Task: estimate the TPSS result for Hf4Fe4Ir2Rh2AlIn3 [Fmm2] (remark: doubtful: it includes the strain energy of another functional's geometry).
Answer: mixing energy relative to Hf₂Fe₂IrRhAl₂ and Hf₂Fe₂IrRhIn₂ in the P-4m2 structure 2.075 meV per atom